- Sc2NiIn (P4/mmm): DFT-r2SCAN cell parameter a 3.233 angstrom, unit-cell edge length c 7.250 angstrom, density ρ 5.773 g/cm^3, mean nearest-neighbour distance 2.834 angstrom
- Mg2STe (P3m1): vdW-DF3-opt2 calculated smallest direct gap 1.444 eV